Formula & Space group & Case & Method & Remark & E$_{surf}$ [J/m2] \\
\hline
Hg3In2Se6 & R3 & (02-21) surface & r²SCAN+rVV10 & perhaps lowered by a distortion & 0.41 \\
KCu4Se3 & P4/mmm & (001) surface & r2SCAN meta-GGA & - & 0.33 \\
Sr2NiGe3 & P6/mmm & (0001) surface, no spin & r2SCAN meta-GGA & - & 1.13 \\
tetragonal Al$_4$Nb$_2$Tb(110) surface & #139 & - & r2SCAN meta-GGA & - & 1.81 \\